When the reaction Ru(tmm)(CO)3 → Ru(tmm)(CO)3* (between the inhibitors; Ru(tmm)(CO)3 = tricarbonyl(trimethylenemethane)ruthenium) at a full inhibitor layer of butanal (bound by butanal → C4H7O* + ½ H2; 4.0 per nm²), less one molecule per cell, on bare W(110) surface (simulation cell cross-section 1.48 nm²) is calculated with r2SCAN+rVV10 (remark: not checked against measurements; the inhibitors move aside, over an unknown barrier; the top may be a constrained point on the way into the layer; the top may be too high), the transition-state energy (relative to the separated reactants) is 0.03 eV and the activation barrier (from the adsorbed state) is 0.94 eV.
When the reaction Ru(tmm)(CO)3 → Ru(tmm)(CO)2* + CO (Ru(tmm)(CO)3 = tricarbonyl(trimethylenemethane)ruthenium) at a full inhibitor layer of (dimethylamino)trimethylsilane (bound by SiMe3(NMe2) + H* → SiC3H9* + C2H7N; 2.5 per nm²) on low-cristobalite SiO<sub>2</sub>(101) carrying 4.9 single (non-geminal) silanols per nm² (simulation cell cross-section 1.63 nm²) is calculated with optB88-vdW//r2SCAN+rVV10 (remark: not checked against measurements), the transition-state energy (relative to the separated reactants) is 1.92 eV, the activation barrier (from the adsorbed state) is 2.54 eV, the shift of the transition-state energy by the inhibitor (inhibited less uninhibited surface, each at its best site) is 1.02 eV, the reaction energy (from the separated reactants to the adsorbed products) is 1.56 eV and the reaction energy (from the separated reactants to the separated products) is 1.64 eV.
When the reaction Ru(EtCp)2 → Ru(EtCp)* + EtCp* (Ru(EtCp)2 = bis(ethylcyclopentadienyl)ruthenium) at a full inhibitor layer of 1,2,4-triazole (bound by triazole → C2H2N3* + ½ H2; 5.4 per nm²) on bare Cu(111) surface (simulation cell cross-section 1.48 nm²) is calculated with optB88-vdW//r2SCAN+rVV10 (remark: not checked against measurements; a lower path may exist; from a constrained structure, not a true saddle; the inhibitors move aside, over an unknown barrier), the transition-state energy (relative to the separated reactants) is 4.92 eV and the activation barrier (from the adsorbed state) is 6.01 eV.
We ran HSE06-D3(BJ)//r2SCAN+rVV10 on the reaction N-H* + MoOCl4 → N-MoOCl3* + HCl on Si(100)(2×1) saturated with one NH<sub>2</sub>/H pair per dimer (all NH<sub>2</sub> on one side of the row) (simulation cell cross-section 1.18 nm²) (remark: r2SCAN+rVV10 missed its lab check on barriers; the path was followed in a higher electronic state) and found that its transition-state energy (relative to the separated reactants) is -0.82 eV.
When the reaction [C2H5O]* + Hf(NMe2)4 → NMe2* + [C2H5O]Hf(NMe2)3 (Hf(NMe2)4 = tetrakis(dimethylamido)hafnium) at a full inhibitor layer of ethanol (bound by EtOH → C2H5O* + ½ H2; 7.8 per nm²) on pristine cubic TaN(100), distorted (simulation cell cross-section 1.54 nm²) is calculated with rev-vdW-DF2//r2SCAN+rVV10 (remark: not checked against measurements; a structure isn't fully relaxed; a surface atom is drawn up, over an unknown barrier; from a constrained structure, not a true saddle; its electronic state is in doubt; the ideal slab's distortion is peculiar to this cell), the transition-state energy (relative to the separated reactants) is 3.96 eV and the activation barrier (from the adsorbed state) is 4.46 eV.
When the reaction O-[C3H9Si]* + HfCl4 → O-HfCl3* + [C3H9Si]Cl at a full inhibitor layer of (dimethylamino)trimethylsilane (bound by SiMe3(NMe2) + H* → SiC3H9* + C2H7N; 3.1 per nm²), less one molecule per cell, on m-HfO<sub>2</sub>(-111) with surface hydroxyls present as bridging OH (2.3 nm⁻²) and terminal OH (2.3 nm⁻²) (simulation cell cross-section 1.31 nm²) is calculated with optB88-vdW//r2SCAN+rVV10 (remark: not checked against measurements; the reference layer relaxed to a lower form), the transition-state energy (relative to the separated reactants) is -0.89 eV, the activation barrier (from the adsorbed state) is 1.34 eV, the reaction energy (from the separated reactants to the adsorbed products) is -1.65 eV and the reaction energy (from the separated reactants to the separated products) is -1.01 eV.
We ran optB88-vdW//r2SCAN+rVV10 on the reaction AlHMe2 → C2H6Al* + H* (by C-H scission, on the surface's metal atoms; AlHMe2 = hydridodimethylaluminium) at a full inhibitor layer of butanethiol (bound by BuSH → C4H9S* + ½ H2; 5.6 per nm²) on bare TiN(100) (1.78 nm² cell) (remark: not checked against measurements; an unconfirmed saddle; other bonds change too; the inhibitors move aside, over an unknown barrier; the reference layer relaxed to a lower form) and found that its transition-state energy (relative to the separated reactants) is 1.75 eV and its shift of the transition-state energy by the inhibitor (inhibited less uninhibited surface, each at its best site) is 2.22 eV.
We ran r2SCAN+rVV10 on the reaction [C4H9S]* + Al(iBu)3 → iBu* + [C4H9S]Al(iBu)2 (Al(iBu)3 = triisobutylaluminium) at a full inhibitor layer of butanethiol (bound by BuSH → C4H9S* + ½ H2; 5.9 per nm²), less one molecule per cell, on bare Mo(110) surface (simulation cell cross-section 1.54 nm²) (remark: not checked against measurements; a structure isn't fully relaxed; from a constrained structure, not a true saddle) and found that its transition-state energy (relative to the separated reactants) is 3.48 eV and its activation barrier (from the adsorbed state) is 4.13 eV.
We ran rev-vdW-DF2//r2SCAN+rVV10 on the reaction [C4H9S]* + Al(iBu)3 → iBu* + [C4H9S]Al(iBu)2 (Al(iBu)3 = triisobutylaluminium) at a full inhibitor layer of butanethiol (bound by BuSH → C4H9S* + ½ H2; 5.7 per nm²) on bare Ru(0001) surface (simulation cell cross-section 1.57 nm²) (remark: not checked against measurements; a surface atom is drawn up, over an unknown barrier; an inhibitor lifts off the surface, over an unknown barrier; from a constrained structure, not a true saddle) and found that its transition-state energy (relative to the separated reactants) is 4.88 eV and its activation barrier (from the adsorbed state) is 5.49 eV.
When the reaction Ru(tmm)(CO)3 → C7H5O3Ru* + H* (by C-H scission, and then H2O leaves to the gas; Ru(tmm)(CO)3 = tricarbonyl(trimethylenemethane)ruthenium) at a full inhibitor layer of aniline (bound by aniline + OH* → C6H6N* + H2O; 3.6 per nm²), less one molecule per cell, on wurtzite-type CoO(0001) surface with a bridging OH coverage of 5.7 nm⁻² (model of the native oxide of Co) (simulation cell cross-section 1.40 nm²) is calculated with HSE06-D3(BJ)//r2SCAN+rVV10 (remark: not checked against measurements; an unconfirmed saddle), the transition-state energy (relative to the separated reactants) is 0.41 eV, the activation barrier (from the adsorbed state) is 1.15 eV and the shift of the transition-state energy by the inhibitor (inhibited less uninhibited surface, each at its best site) is 0.14 eV.
When the reaction HfCl4 → HfCl3* + Cl* at a full inhibitor layer of butanethiol (bound by BuSH + OH* → C4H9S* + H2O; 5.8 per nm²) on hexagonal La<sub>2</sub>O<sub>3</sub>(0001) surface with a hydroxyl density of 10.0 OH/nm² (simulation cell cross-section 1.20 nm²) is calculated with r2SCAN+rVV10 (remark: not checked against measurements; an unconfirmed saddle; the inhibitors move aside, over an unknown barrier; the slab has a lower form; the surface has many forms, and lower ones may exist), the transition-state energy (relative to the separated reactants) is 1.68 eV, the activation barrier (from the adsorbed state) is 2.03 eV and the shift of the transition-state energy by the inhibitor (inhibited less uninhibited surface, each at its best site) is 4.88 eV.
We ran r2SCAN+rVV10 on the reaction HfCpCl3 → Hf(C5H5)Cl2* + Cl* (HfCpCl3 = trichloro(cyclopentadienyl)hafnium) on disordered RuO<sub>2</sub>/Ru(0001) with 3.8 OH nm⁻², a stand-in for ruthenium's native oxide (simulation cell cross-section 1.57 nm²) (remark: this method missed its lab check on barriers; an unconfirmed saddle; one patch of a glass that a learned potential made) and found that its transition-state energy (relative to the separated reactants) is -1.77 eV.
When the reaction MoCl5 → MoCl4* + Cl* at a full inhibitor layer of butanethiol (bound by BuSH → C4H9S* + H*; 4.4 per nm²) on clean NiSi(010) (Pnma setting, b the shortest axis) (simulation cell cross-section 1.13 nm²) is calculated with r2SCAN+rVV10 (remark: not checked against measurements; the slab has a lower form), the transition-state energy (relative to the separated reactants) is -0.12 eV.
We ran r2SCAN+rVV10 on the reaction MoCl5 → MoCl4* + Cl* at a full inhibitor layer of acetylacetone (enol) (bound by Hacac + OH* → C5H7O2* + H2O; 3.0 per nm²) on hydroxylated monoclinic ZrO2(-111), with 4.5 bridging OH per nm² (1.33 nm² cell) (remark: not checked against measurements; the inhibitors move aside, over an unknown barrier; the top may be a constrained point on the way into the layer) and found that its transition-state energy (relative to the separated reactants) is 0.93 eV and its shift of the transition-state energy by the inhibitor (inhibited less uninhibited surface, each at its best site) is 3.86 eV.